Compound; Space group; System; Method; Result
pseudobrookite-type Al2TiO5; -; -1% axial strain in the [001] direction; DFT (PBEsol); "energy relative to the unstrained structure 0.774 meV per atom; tension-positive uniaxial stress -2.470 GPa"
Al2 B1 Ga1 N4; I-4, #82; -3% equibiaxial strain in (001); SOGGA; "energy relative to the unstrained structure 19.27 meV per atom; average of the two in-plane principal stresses (tension taken as positive) -11.39 GPa"
Cu1 F3; R-3c, #167; +1.2% equibiaxial strain in (10-10); PET-OMAD-S+D3(BJ) (machine-learned potential); "energy relative to the unstrained structure 1.285 meV per atom; average of the two in-plane principal stresses (tension taken as positive) 1.418 GPa"
In4Al3P6Sb; Cm; +4.5% shear strain between [001] and [010]; PET-OMAD-S (machine-learned potential); "energy relative to the unstrained structure 5.841 meV per atom; tangential stress 1.726 GPa"